GdBrCl (space group Pm) was studied in r²SCAN+rVV10 fit to orders, Monte Carlo, where its critical temperature of a spin model fitted to magnetic configurations equals 140 K.
orthorhombic VSI (space group Pnma) was studied in r²SCAN+rVV10 fit to orders, Monte Carlo (remark: from a model that lacks a coupling along its rows), where its critical temperature of a spin model fitted to magnetic configurations equals 306 K.